Computed values

We ran LAK on r²SCAN geometries on a Ga atom (bonded to 4 O; to 5 O without the defect; 2.95 Å from the defect) at an O vacancy holding one H (charge -1; as H on metal; the missing O was bonded to 1 In and 2 Ga; nearest metals Zn at 1.7 Å, In at 1.8 Å, In at 2.3 Å, In at 2.4 Å and Ga at 3.5 Å) in amorphous In-Ga-Zn oxide (In:Ga:Zn = 4:1:1) (remark: such values missed their lab check; a learned potential made the glass; metals trap two of the electrons, and in HSE06 such forms are almost never as stable as charge +1) and found that its ⁷¹Ga quadrupolar coupling constant C_Q is 22.8 MHz.